DFT results

Compound	Case	Theory	Remark	Result
slab model of the monoclinic ZrO₂ (001) surface (P21/c, free-standing, 6 cation layers)	with 2 adsorbed NH₃ per face in a 27 Å² surface unit cell	r²SCAN+rVV10	not checked against measurements	mean interplanar spacing of cation planes 1 and 2 over both film surfaces, indexed from each surface inwards 2.629 angstrom; mean interplanar spacing of cation planes 2 and 3 over both film surfaces, indexed from each surface inwards 2.612 angstrom; mean interplanar spacing of cation planes 3 and 4 over both film surfaces, indexed from each surface inwards 2.615 angstrom
free-standing (001) slab of tetragonal (P42/nmc) HfO₂ with 6 cation layers	H₂O adsorbed on both surfaces at 2 per 25 Å² each, indexed to lattice parameters 3.6, 3.6 and 5.2 Å	r²SCAN+rVV10	not checked against measurements; the film left that phase as it relaxed, and what it became depends on the search; sensitive to the arrangement of H	vertical distance from cation layer 1 to cation layer 2, counted from the face where the vacuum level is higher 2.659 angstrom; vertical distance from cation layer 2 to cation layer 3, counted from the face where the vacuum level is higher 2.652 angstrom; vertical distance from cation layer 3 to cation layer 4, counted from the face where the vacuum level is higher 2.651 angstrom; vertical distance from cation layer 4 to cation layer 5, counted from the face where the vacuum level is higher 2.652 angstrom; vertical distance from cation layer 5 to cation layer 6, counted from the face where the vacuum level is higher 2.658 angstrom
free-standing (001) slab of tetragonal (P42/nmc) Hf₀.₅Zr₀.₅O₂ with 8 cation layers	Miller indices referred to a 3.6 × 3.6 × 5.2 Å cell, alternating Hf and Zr planes, 2 O each replaced by 2 F per surface per 26 Å² cell	r²SCAN+rVV10	not checked against measurements; the film left that phase as it relaxed, and what it became depends on the search	mean interplanar spacing of cation planes 1 and 2 over both film surfaces, indexed from each surface inwards 2.559 angstrom; mean interplanar spacing of cation planes 2 and 3 over both film surfaces, indexed from each surface inwards 2.537 angstrom; mean interplanar spacing of cation planes 3 and 4 over both film surfaces, indexed from each surface inwards 2.541 angstrom; mean interplanar spacing of cation planes 4 and 5 over both film surfaces, indexed from each surface inwards 2.539 angstrom